Calculated properties

r2SCAN+rVV10 run on 2×1-reconstructed Ge(001), otherwise Cl-terminated, reaction Si3H8(g) → SiH(SiH3)2* + H* (dissociative adsorption) at the two atoms of one dimer (bare Ge and bare Ge), slab model with a 2.56 nm² lateral cell finished: TS distance between the Si and Ge atoms that become bonded = 2.93 angstrom, TS distance between the H and Ge atoms that become bonded = 1.65 angstrom, TS bond length of the Si–H bond that is cleaved = 1.84 angstrom, minimum possible magnitude of the imaginary frequency at the saddle point = 127 cm⁻¹